{"formula": "γ-Si3N4", "sg": "Fd-3m", "xc": "PBEsol", "remark": "doubtful", "hole effective mass (harmonic mean over directions) [mₑ]": 0.762}
{"formula": "zircon-type ZrSiO₄", "case": "-0.75% (001) biaxial strain", "xc": "PBEsol", "hole effective mass (harmonic mean over directions) [mₑ]": 2.198, "E(ε) − E(0) [meV/atom]": 1.662, "mean in-plane normal stress in the tension-positive convention [GPa]": -2.932}